Calculated properties

According to DFT-r2SCAN, Li2YLuF8 [I-4] has an electron band mass of 0.59 m0.
At the DFT-PBEsol level, Fe1 Pd1 Rh1 Zn1 [F-43m, cubic] shows a density of electronic states g(E) within roughly 0.4 eV on either side of the Fermi level of 0.744 states/eV per atom, a spin polarization near E_F of -71.50 % and a largest single-site spin moment (m_max) of 3.209 μB.
According to DFT-r2SCAN, Bi substituting for Te (site 2 of 2) in InGa2TeSe2 [P3m1] (1 in 8) (remark: doubtful: it includes the strain energy of another functional's geometry) has a substitution energy E_sub of 1.59 eV.
At the r2SCAN-L level, Be2SeTe [I-42d] shows a hole conductivity effective mass (directional harmonic mean) of 0.442 m0.
According to BLYP, Cu4 Rh1 Ta1 [F-43m, cubic] has an E_f of -0.12 eV/atom.
According to DFT-HSE06, the (110) surface plane of trilithium niobate (Li3NbO4) [Pmn21, orthorhombic] (8.5-Å-thick slab) has an IP of 7.48 eV.
At the DFT-r2SCAN level, C1 Ga1 Hf2 [Cmcm, orthorhombic] shows a V/N of 16.1 Å³/atom.
At the MACE-MPA-0 (machine-learned potential) level, Mn1 Sn1 [P6/mmm, hexagonal] shows a V/N of 19.1 Å³/atom.
At the DFT (LDA) level, the (10-10) surface plane of Ba1 Fe1 H8 Mg2 [P-3m1, trigonal] (7.8-Å-thick slab) shows a calculated direct band gap of 1.610 eV.
At the r2SCAN+rVV10+SOC level, Pb incorporated on the Mg sublattice in dimagnesium tricarbide (Mg2C3) [C2/m, monoclinic] (4.17% Pb-doped) shows a calculated maximum gap around the Fermi energy of 1.691 eV and a calculated E_LUMO − E_HOMO of 1.691 eV.
At the DFT (LDA) level, the (110) surface of SnTe3 [P4/mmm] (12.6 Å film) shows a calculated E_gap of 0.00 eV.
At the HSE12 level, S incorporated on the O sublattice in B1 Be2 F2 Fr1 O3 [R32, rhombohedral] (site fraction 1/12) (remark: doubtful: the cell isn't fully relaxed) shows a calculated maximum gap around the Fermi energy of 5.901 eV and a calculated E_LUMO − E_HOMO of 5.901 eV.